Computed values

Calculations on HfCoNiSi₂ (I4̄m2) (+0.75% (100) biaxial strain) with LDA yield a net magnetic moment μ of 0.00 Bohr magnetons per atom.